Computed values

With GGA-PBEsol, we obtain for BeZnSeTe [P3m1, No. 156] (biaxially strained by -1.5% in the (0001) plane) a speed of sound (shear waves, polycrystal) of 2.537 km/s and a Debye temperature from elastic wave velocities of 302.3 K.
With GGA-PBEsol, we obtain for KAg3Cl4 [Pm-3m, No. 221] a speed of sound (shear waves, polycrystal) of 1.499 km/s and a Debye temperature from elastic wave velocities of 179.6 K.
Calculations on Sc4As3P [Pm-3m] with PET-OMAD-S (machine-learned potential) yield a speed of sound (shear waves, polycrystal) of 3.352 km/s and a Debye temperature from elastic wave velocities of 412.9 K.
With GGA-PBEsol, we obtain for Hf4C3N [Pm-3m, No. 221] a speed of sound (shear waves, polycrystal) of 3.956 km/s and a Debye temperature from elastic wave velocities of 567.0 K.
With GGA-PBEsol, we obtain for PtCuAl [Imm2, No. 44] a speed of sound (shear waves, polycrystal) of 2.359 km/s and a Debye temperature from elastic wave velocities of 332.4 K.
Calculations on B19 WIr [Pmma, No. 51] with GGA-PBEsol yield a speed of sound (shear waves, polycrystal) of 3.112 km/s and a Debye temperature from elastic wave velocities of 420.1 K.
Calculations on HfV2B6 [R-3m, No. 166] with PET-OMAD-S (machine-learned potential) yield a speed of sound (shear waves, polycrystal) of 5.421 km/s and a Debye temperature from elastic wave velocities of 871.5 K.
With GGA-PBEsol, we obtain for alpha-BeO (biaxially strained by -0.5% in the (0001) plane) a speed of sound (shear waves, polycrystal) of 7.155 km/s and a Debye temperature from elastic wave velocities of 1242 K. When unstrained BeO (P63mc) is measured, the transverse speed of sound is 7.03 km/s (ceramic, sample density 2.84 g/cm3, not fully dense) and the Debye temperature is 1173 K.
Calculations on AlBPSb [P3m1] (+0.8% uniaxial strain along [0001]) with GGA-PBEsol yield a speed of sound (shear waves, polycrystal) of 3.791 km/s and a Debye temperature from elastic wave velocities of 465.2 K.
With PET-OMAD-S (machine-learned potential), we obtain for Ti2CN [P4/mmm, No. 123] a speed of sound (shear waves, polycrystal) of 5.778 km/s and a Debye temperature from elastic wave velocities of 897.3 K.
With PET-OMAD-S (machine-learned potential), we obtain for Y4SbP3 [Pm-3m, No. 221] a speed of sound (shear waves, polycrystal) of 3.187 km/s and a Debye temperature from elastic wave velocities of 366.8 K.
With GGA-PBEsol, we obtain for La4O4SeS [C2/m] a speed of sound (shear waves, polycrystal) of 2.904 km/s, a Debye temperature from elastic wave velocities of 357.1 K and a directionally averaged hole effective mass (harmonic mean) of 1.122 m0.